Simulation summary

| Compound | Symmetry | System | Functional | Remark | Result |
|---|---|---|---|---|---|
| tetragonal InAl₂P₂Sb | I-4m2, no. 119 | (100) slab, 8.2-Å-thick slab | sX-LDA | - | computed direct gap Eg,dir 1.447 eV |
| triclinic Sr₃Zn₃Ga | P-1, no. 2 | (110) slab, 8.4-Å-thick slab | PBEsol | - | computed band gap 0.00 eV |
| monoclinic MgFe₂O₄ | P2/m, no. 10 | Mn-on-Fe substitution, site fraction 1/8 | PBEsol | - | cell spin magnetic moment 1 μB; largest atomic spin magnetic moment 3.244 μB |
| tetragonal SrCuCrAs₂ | I-4m2, no. 119 | - | r²SCAN | - | formation enthalpy -0.68 eV/atom |
| orthorhombic Tl₂VCl₃F₃ | Fmm2, no. 42 | - | r²SCAN | - | formation enthalpy -2.04 eV/atom |
| trigonal Nb₃MoAl₂C₂ | P3m1, no. 156 | vanadium-on-Nb substitution (site 1 of 3), site fraction 1/12 | MACE-MPA-0 (machine-learned potential) | - | substitution energy 0.18 eV |
| rhombohedral Ti₂Ni₃Cu₃ | R32, no. 155 | (10-10) slab, 9.8-Å-thick slab | HISS | - | density of states within about 0.2 eV of the Fermi energy 0.362 states/eV per atom |
| trigonal Mg₂MnI₆ | P-31m, no. 162 | isolated sheet, layer number N = 1 | r2SCAN+rVV10 | - | formation enthalpy -1.30 eV/atom |
| Hf8Ti4Os3Ru | I4/mmm | - | SevenNet-l3i5 (machine-learned potential) | - | mean atomic volume 18.4 Å3/atom |
| monoclinic Sc₄Pb₃Ge₅ | Cm, no. 8 | - | PBEsol | - | mean atomic volume 20.6 Å3/atom |
| monoclinic AgNCO | P2₁/m, no. 11 | Bi-on-C substitution, site fraction 1/8 | PBE0-1/3 | - | computed gap between the highest occupied and lowest unoccupied levels 3.501 eV; cell spin magnetic moment 1 μB; largest atomic spin magnetic moment 0.711 μB |
| WMo3C4 | Pmn21 | (100) surface, 4.3 Å film | PBEsol+DMFT | - | computed band gap 0.00 eV |
| monoclinic KCN | Cc, no. 9 | (010) slab, 6.5-Å-thick slab | PET-OMAD-S (machine-learned potential) | doubtful | specific surface energy 0.18 J/m^2 |
| HoAu2In | Fm-3m | - | rMS-RPBEl | - | magnetization M 0.89 μ_B/atom |
| tetragonal GdAu₂Si₂ | I4/mmm, no. 139 | (100) slab, 4.2-Å-thick slab | HSE12s | - | density of states within about 0.2 eV of the Fermi energy 0.233 states/eV per atom; spin polarisation near the Fermi level 5.56 %; largest atomic spin magnetic moment 7.143 μB |
| monoclinic LaThPt₄Si₄ | C2/m, no. 12 | Al-on-Si substitution (site 2 of 2), site fraction 1/12 | PET-OMat-S (machine-learned potential) | - | substitution energy 0.01 eV |